[transition-state theory on HSE06-D3(BJ)//r2SCAN+rVV10] (2×1)-reconstructed Si(100) carrying one Br on every dimer atom, etch step (*Si)2(*SiBr)SiBr + HBr(g) → (*Si)2SiBr2 + *SiHBr (HBr breaking the Si-Si dimer bond), A = 1.18 nm² per surface cell (remark: r2SCAN+rVV10 missed its lab check on barriers): log10(rate/s⁻¹) per free site, from the gas at 1 Torr and 25 °C = -28.0, log10(rate/s⁻¹) per free site, from the gas at 1 Torr and 250 °C = -14.9, log10(rate/s⁻¹) per free site, from the gas at 1 Torr and 600 °C = -7.8, common logarithm of the elementary-step rate constant in s⁻¹ at 25 °C, referenced to the adsorbed state = -22.6, common logarithm of the elementary-step rate constant in s⁻¹ at 250 °C, referenced to the adsorbed state = -8.2
[transition-state theory on rev-vdW-DF2//r2SCAN+rVV10] (100) surface of Si0.5Ge0.5 in the 2×1 reconstruction with one H at each end of every dimer, etch step (*Ge)2(*GeH)Si(OH) + H2O(g) → (*Ge)(*GeH)Si(OH)2 + *GeH (H2O breaking the Si-Ge back bond), cleavage of the 2.39 Å bond of the Si initially coordinated by O at 1.66 Å and Ge at 2.39, 2.39 and 2.46 Å, cell area 1.22 nm² (remark: r2SCAN+rVV10 missed its lab check on barriers; one random arrangement of the alloy): log10(r/s⁻¹) for barrier crossing per vacant site from the gas at 1 Torr and 25 °C = -12.7, log10(r/s⁻¹) for barrier crossing per vacant site from the gas at 1 Torr and 250 °C = -6.3, log10(r/s⁻¹) for barrier crossing per vacant site from the gas at 1 Torr and 600 °C = -2.8, decadic logarithm of the barrier-crossing rate constant in s⁻¹ from the adsorbed state at 25 °C = -10.3, decadic logarithm of the barrier-crossing rate constant in s⁻¹ from the adsorbed state at 250 °C = -0.9, decadic logarithm of the barrier-crossing rate constant in s⁻¹ from the adsorbed state at 600 °C = 4.1
[transition-state theory on ωB97M-V//r2SCAN+rVV10 with a CCSD(T) cluster correction] amorphous SiO2 with 4.1 OH per nm², reaction O-H* + SiMe3Cl → O-SiMe2Cl* + CH4 (first ligand exchange), 1.45 nm² cell (remark: r2SCAN+rVV10 missed its lab check on barriers; one patch of a glass that a learned potential made): log10(rate/s⁻¹) per free site from the gas at 1 Torr, 100 °C = -17.8, log10(rate/s⁻¹) per free site from the gas at 1 Torr, 200 °C = -14.0, log10(rate/s⁻¹) per free site from the gas at 1 Torr, 300 °C = -11.5, log10(rate/s⁻¹) per free site from the gas at 1 Torr, 400 °C = -9.7, log k (base 10, s⁻¹) referenced to the adsorbed state, T = 100 °C = -17.3, log k (base 10, s⁻¹) referenced to the adsorbed state, T = 200 °C = -11.2
[transition-state theory on r2SCAN+rVV10] clean GaN(0001)-2×2 with Ga adatoms, reaction H2(g) → H* + H* (dissociative adsorption; H goes to the Ga adatom and H to the Ga rest atom) at an adatom and the nearest rest atom (bare Ga and bare Ga), 1.05 nm² cell (remark: this method missed its lab check on barriers): log10(rate/s⁻¹) per free site from the gas at 1 Torr, 700 °C = 3.2, log10(rate/s⁻¹) per free site from the gas at 1 Torr, 900 °C = 3.3, log10(rate/s⁻¹) per free site from the gas at 1 Torr, 1100 °C = 3.4
[transition-state theory on ωB97M-V//r2SCAN+rVV10] fluorinated m-HfO2(-111) with 18.3 F/nm², ligand transfer F* + Si(CH3)4 → CH3* + SiF(CH3)3, which hands CH3 to a top Hf atom (originally bonded to 5 F and 3 O), A = 1.31 nm² per surface cell (remark: r2SCAN+rVV10 missed its lab check on barriers; a higher saddle may lie on the way; other bonds change too; the products lie above the transition state; the starting site has a lower form; the surface is metastable, as it has a lower form): log10(rate/s⁻¹) per free site, from the gas at 1 Torr and 150 °C = -12.6, log10(rate/s⁻¹) per free site, from the gas at 1 Torr and 250 °C = -10.1, log10(rate/s⁻¹) per free site, from the gas at 1 Torr and 350 °C = -8.3, common logarithm of the elementary-step rate constant in s⁻¹ at 150 °C, referenced to the adsorbed state = -6.4, common logarithm of the elementary-step rate constant in s⁻¹ at 250 °C, referenced to the adsorbed state = -3.1, common logarithm of the elementary-step rate constant in s⁻¹ at 350 °C, referenced to the adsorbed state = -0.8
[transition-state theory on r2SCAN+rVV10] otherwise H-passivated Si(001)-2×1 surface, reaction Ge2H6(g) → GeH3* + GeH3* (dissociative adsorption; GeH3 goes to the Si atom and GeH3 to the P atom) at the two atoms of one dimer (bare Si and bare P), lateral cell area of 2.36 nm² (remark: this method missed its lab check on barriers): log10(rate/s⁻¹) per free site from the gas at 1 Torr, 400 °C = 0.3, log10(rate/s⁻¹) per free site from the gas at 1 Torr, 600 °C = 0.7, log10(rate/s⁻¹) per free site from the gas at 1 Torr, 800 °C = 1.1, log10(rate/s⁻¹) per free site from the gas at 1 Torr, 1000 °C = 1.4, log k (base 10, s⁻¹) referenced to the adsorbed state, T = 400 °C = 8.4, log k (base 10, s⁻¹) referenced to the adsorbed state, T = 600 °C = 9.3
[transition-state theory on HSE06-D3(BJ)//r2SCAN+rVV10] (0001)-oriented LaF3 surface, ligand transfer F* + SiCl2(CH3)2 → Cl* + SiFCl(CH3)2, which hands Cl to a top La atom (originally bonded to 9 F), A = 1.33 nm² per surface cell (remark: r2SCAN+rVV10 missed its lab check on barriers; other bonds change too): log10(rate/s⁻¹) per free site, from the gas at 1 Torr and 150 °C = 1.3, log10(rate/s⁻¹) per free site, from the gas at 1 Torr and 250 °C = 1.2, log10(rate/s⁻¹) per free site, from the gas at 1 Torr and 350 °C = 1.2, common logarithm of the elementary-step rate constant in s⁻¹ at 150 °C, referenced to the adsorbed state = 4.5, common logarithm of the elementary-step rate constant in s⁻¹ at 250 °C, referenced to the adsorbed state = 6.0, common logarithm of the elementary-step rate constant in s⁻¹ at 350 °C, referenced to the adsorbed state = 7.0
[transition-state theory on r2SCAN+rVV10] a-InGaZnO4 surface, OH coverage 6.9 nm⁻², reaction O-SiH2(NEt2)* + H2O → O-SiH2(OH)* + HNEt2 (co-reactant's ligand exchange; following O-H* + SiH2(NEt2)2 → O-SiH2(NEt2)* + HNEt2; the grafted Si is bonded to one O of the surface), lateral cell area of 1.16 nm² (remark: this method missed its lab check on barriers; a lower path may exist; one patch of a glass that a learned potential made): log10(rate/s⁻¹) per free site from the gas at 1 Torr, 100 °C = 0.9, log10(rate/s⁻¹) per free site from the gas at 1 Torr, 200 °C = 0.9, log10(rate/s⁻¹) per free site from the gas at 1 Torr, 300 °C = 0.9, log10(rate/s⁻¹) per free site from the gas at 1 Torr, 400 °C = 0.9, log k (base 10, s⁻¹) referenced to the adsorbed state, T = 100 °C = 1.3, log k (base 10, s⁻¹) referenced to the adsorbed state, T = 200 °C = 3.5
[transition-state theory on rev-vdW-DF2//r2SCAN+rVV10] stepped 4H-SiC(000-1) surface with bilayer steps, H-terminated except at the reaction site, reaction SiHCl3(g) → SiCl3* + H* (dissociative adsorption) at two neighbouring atoms of a step's edge (bare Si and bare Si), lateral cell area of 2.62 nm² (remark: r2SCAN+rVV10 missed its lab check on barriers; a barrierless path may exist; a spin crossing wasn't calculated; a structure isn't fully relaxed; its electronic state is in doubt): log10(rate/s⁻¹) per free site from the gas at 1 Torr, 1100 °C = 4.1, log10(rate/s⁻¹) per free site from the gas at 1 Torr, 1350 °C = 4.0, log10(rate/s⁻¹) per free site from the gas at 1 Torr, 1600 °C = 3.9
[transition-state theory on HSE06-D3(BJ)//r2SCAN+rVV10] H/Ge(100)-(2×1) with H-Ge-Ge-H dimers, etch step (*Ge)2(*GeH)GeH + NH3(g) → (*Ge)(*GeH)GeH(NH2) + *GeH (NH3 breaking the Ge-Ge back bond), 1.28 nm² slab model (remark: r2SCAN+rVV10 missed its lab check on barriers): log10(r/s⁻¹) for barrier crossing per vacant site from the gas at 1 Torr and 25 °C = -21.9, log10(r/s⁻¹) for barrier crossing per vacant site from the gas at 1 Torr and 250 °C = -11.5, log10(r/s⁻¹) for barrier crossing per vacant site from the gas at 1 Torr and 600 °C = -5.8, decadic logarithm of the barrier-crossing rate constant in s⁻¹ from the adsorbed state at 25 °C = -17.1, decadic logarithm of the barrier-crossing rate constant in s⁻¹ from the adsorbed state at 250 °C = -5.1, decadic logarithm of the barrier-crossing rate constant in s⁻¹ from the adsorbed state at 600 °C = 1.3
[transition-state theory on r2SCAN+rVV10] clean α-Al2O3(0001) surface, reaction H2 → H* + H* (dissociative adsorption), lateral cell area of 1.37 nm² (remark: this method missed its lab check on barriers): log10(rate/s⁻¹) per free site from the gas at 1 Torr, 100 °C = -3.7, log10(rate/s⁻¹) per free site from the gas at 1 Torr, 200 °C = -2.2, log10(rate/s⁻¹) per free site from the gas at 1 Torr, 300 °C = -1.2, log10(rate/s⁻¹) per free site from the gas at 1 Torr, 400 °C = -0.5, log k (base 10, s⁻¹) referenced to the adsorbed state, T = 100 °C = 2.3
[transition-state theory on r2SCAN+rVV10] clean InP(001) with the (2×4) mixed-dimer reconstruction, reaction AsH3(g) → AsH2* + H* (dissociative adsorption; AsH2 goes to the In atom and H to the P atom) at the two atoms of one dimer (bare In and bare P), lateral cell area of 2.77 nm² (remark: this method missed its lab check on barriers): log10(rate/s⁻¹) per free site from the gas at 1 Torr, 400 °C = 0.3, log10(rate/s⁻¹) per free site from the gas at 1 Torr, 550 °C = 0.8, log10(rate/s⁻¹) per free site from the gas at 1 Torr, 700 °C = 1.2, log k (base 10, s⁻¹) referenced to the adsorbed state, T = 400 °C = 6.5, log k (base 10, s⁻¹) referenced to the adsorbed state, T = 550 °C = 7.5, log k (base 10, s⁻¹) referenced to the adsorbed state, T = 700 °C = 8.2